DFT results

Within r2SCAN+rVV10, LiCaPaS₄ (space group Imma) is found to have a formation enthalpy of -1.9 eV per atom. Within r2SCAN+rVV10, Tl₄SiSe₄ (space group C2/c) is found to have a formation enthalpy of -0.5 eV per atom. Within r2SCAN+rVV10, C₁₆H₂₀CuMo₆N₆O₂₂ (space group P1̄) is found to have a formation enthalpy of -0.9 eV per atom. Within r2SCAN meta-GGA, KLi2TlF6 (space group R3) is found to have a formation enthalpy of -2.7 eV per atom. Within r2SCAN+U, 4H hexagonal perovskite BaCrO₃ is found to have a formation enthalpy of -2.6 eV per atom. Sr₂CuAg₃ (space group Fmmm) was studied in r2SCAN meta-GGA, where its formation enthalpy equals -0.2 eV per atom. Within r2SCAN+U, YbFeF₆ (space group R3̄) is found to have a formation enthalpy of -3.3 eV per atom. Within r2SCAN+rVV10, Rb₂ThCl₄F₂ (space group C2/m) is found to have a formation enthalpy of -3.0 eV per atom. Within r2SCAN+rVV10, C5H4O3N2 (space group Cmc21) is found to have a formation enthalpy of -0.5 eV per atom. Within r2SCAN meta-GGA, Ti2NbAl5 (space group I4/mmm) is found to have a formation enthalpy of -0.4 eV per atom. Within r2SCAN meta-GGA, TaNb₂Sb (space group Ama2) is found to have a formation enthalpy of -0.3 eV per atom. Sr₃CaN₂Cl₂ (space group Cm) was studied in r2SCAN meta-GGA, where its formation enthalpy equals -1.7 eV per atom. Y₂ZnGa₉ (space group P4/mmm) was studied in r2SCAN meta-GGA, where its formation enthalpy equals -0.3 eV per atom. Within r2SCAN+rVV10, HfZr₃Bi₄ (space group Pmmn) is found to have a formation enthalpy of -0.4 eV per atom. Within r2SCAN meta-GGA, Ti4C2SbP (space group P-6m2) is found to have a formation enthalpy of -1.0 eV per atom. Within r2SCAN meta-GGA, CaCu3Se3 (space group R-3) is found to have a formation enthalpy of -0.8 eV per atom.